Calculated properties

## rhombohedral Te4Ti3 (R-3)
PET-OMat-S (machine-learned potential) results
elastic constant C44: 13.27 GPa
Poisson's ratio (Hill average): 0.303
longitudinal speed of sound in a polycrystal: 2.932 km/s
transverse speed of sound in a polycrystal: 1.559 km/s
elastic Debye temperature: 169.3 K

## RbCuF6 (R-3), on the lattice of CsCuF6
HSE06 results
elastic constant C44: 4.02 GPa
Poisson's ratio (Hill average): 0.305
longitudinal speed of sound in a polycrystal: 1.639 km/s
transverse speed of sound in a polycrystal: 0.869 km/s
elastic Debye temperature: 110.3 K

## rhombohedral Co5Cu3 (R-3m)
EAM (force field) results
elastic constant C44: 53.00 GPa
Poisson's ratio (Hill average): 0.326
longitudinal speed of sound in a polycrystal: 5.210 km/s
transverse speed of sound in a polycrystal: 2.649 km/s
elastic Debye temperature: 393.2 K

## CdZn2Te3 (P3m1)
MACE-MPA-0 (machine-learned potential) results
elastic constant C44: 13.82 GPa
Poisson's ratio (Hill average): 0.323
longitudinal speed of sound in a polycrystal: 3.408 km/s
transverse speed of sound in a polycrystal: 1.742 km/s
elastic Debye temperature: 182.9 K

## tetragonal As2Ni2Zr (I4/mmm)
PET-OMat-S (machine-learned potential) results
elastic constant C44: 6.59 GPa
Poisson's ratio (Hill average): 0.432

## tetragonal InSn3Y12 (P4/mmm)
SevenNet-0 (machine-learned potential) results
elastic constant C44: 14.16 GPa
Poisson's ratio (Hill average): 0.398
longitudinal speed of sound in a polycrystal: 3.443 km/s
transverse speed of sound in a polycrystal: 1.415 km/s
elastic Debye temperature: 155.6 K

## trigonal Au2Ba3Hg2Sb4 (P-3m1)
PET-OMAD-S (machine-learned potential) results
elastic constant C44: 13.29 GPa
Poisson's ratio (Hill average): 0.314
longitudinal speed of sound in a polycrystal: 2.880 km/s
transverse speed of sound in a polycrystal: 1.499 km/s
elastic Debye temperature: 159.6 K

## tetragonal titanium tritelluride (P4/mmm), lattice parameters set to SnTe3 values
MACE-MPA-0 (machine-learned potential) results
elastic constant C44: 8.26 GPa
Poisson's ratio (Hill average): 0.322
longitudinal speed of sound in a polycrystal: 2.846 km/s
transverse speed of sound in a polycrystal: 1.458 km/s
elastic Debye temperature: 152.2 K

## tetragonal Ag2LuMg (P4/mmm)
PET-OMat-S (machine-learned potential) results
elastic constant C44: 34.55 GPa
Poisson's ratio (Hill average): 0.330
longitudinal speed of sound in a polycrystal: 3.312 km/s
transverse speed of sound in a polycrystal: 1.667 km/s
elastic Debye temperature: 202.6 K

## rhombohedral Li2Na2P2Sr (R-3m)
MACE-MPA-0 (machine-learned potential) results
elastic constant C44: 27.03 GPa
Poisson's ratio (Hill average): 0.212
longitudinal speed of sound in a polycrystal: 5.884 km/s
transverse speed of sound in a polycrystal: 3.558 km/s
elastic Debye temperature: 423.9 K

## rhombohedral Au2CZr2 (R-3m)
MACE-MPA-0 (machine-learned potential) results
elastic constant C44: 51.27 GPa
Poisson's ratio (Hill average): 0.329
longitudinal speed of sound in a polycrystal: 4.140 km/s
transverse speed of sound in a polycrystal: 2.092 km/s
elastic Debye temperature: 267.9 K

## trigonal Co4Fe3Ga2 (P-3m1)
SevenNet-l3i5 (machine-learned potential) results
elastic constant C44: 44.71 GPa
Poisson's ratio (Hill average): 0.385
longitudinal speed of sound in a polycrystal: 4.897 km/s
transverse speed of sound in a polycrystal: 2.122 km/s
elastic Debye temperature: 314.1 K

## tetragonal Al3CuP2Se2 (P-4m2)
MACE-MPA-0 (machine-learned potential) results
elastic constant C44: 42.01 GPa
Poisson's ratio (Hill average): 0.312
longitudinal speed of sound in a polycrystal: 5.804 km/s
transverse speed of sound in a polycrystal: 3.034 km/s
elastic Debye temperature: 363.4 K

## tetragonal FeMn3Pd4 (P4/mmm)
PET-OMat-S (machine-learned potential) results
remark: not the ground state
elastic constant C44: 79.42 GPa
Poisson's ratio (Hill average): 0.316
longitudinal speed of sound in a polycrystal: 4.524 km/s
transverse speed of sound in a polycrystal: 2.347 km/s
elastic Debye temperature: 318.7 K

## tetragonal Hf4N4W (I4/m)
MACE-MPA-0 (machine-learned potential) results
elastic constant C44: 99.20 GPa
Poisson's ratio (Hill average): 0.307
longitudinal speed of sound in a polycrystal: 5.257 km/s
transverse speed of sound in a polycrystal: 2.775 km/s
elastic Debye temperature: 398.6 K

## Ga2Al2NP3 (P3m1)
PBEsol results
elastic constant C44: 42.59 GPa
Poisson's ratio (Hill average): 0.286
Vickers hardness (empirical estimate): 7.376 GPa
longitudinal speed of sound in a polycrystal: 6.799 km/s
transverse speed of sound in a polycrystal: 3.721 km/s
elastic Debye temperature: 474.3 K